| Formula | Space group | System | Theory | Remark | Surface energy [J/m²] |
|---|---|---|---|---|---|
| TaWMo2C4 | No. 156 | (11-20) slab, 5.8 Å slab | HSE06 | doubtful: it includes the strain energy of another functional's geometry | 3.6 |
| BaGaSbF | P4/nmm | (100) surface, 9.6 Å film | PET-MAD-S 1.6 (machine-learned potential) | - | 0.4 |